{"formula": "amorphous indium gallium zinc oxide with an atomic ratio of In:Ga:Zn = 1:4:1", "case": "O atom (bonded to 2 Ga and 1 Zn; 3.94 Å from the defect) at interstitial H (charge +1; as a hydroxyl; nearest metals Ga at 2.3 Å, Ga at 2.4 Å, Zn at 2.5 Å, Zn at 2.6 Å and Ga at 3.1 Å)", "xc": "HSE06 on r2SCAN geometries", "remark": "such values missed their lab check; a learned potential made the glass; the sign means little, as η is near 1", "NQCC C_Q for ¹⁷O [MHz]": 4.65}
{"formula": "CH3OH(ad) → CH2OH(ad) + H(ad) on EtCp/Rh(211) (EtCp precoverage 1.7 × 10¹⁴ cm⁻²)", "case": "supercell area of 1.78 nm²", "xc": "optB88-vdW//rev-vdW-DF2", "remark": "the same calculation in rev-vdW-DF2 missed its lab check on clean surfaces' barriers; any barrier to entering the layer is left out", "ETS relative to the gas-phase reactant [eV]": -0.16}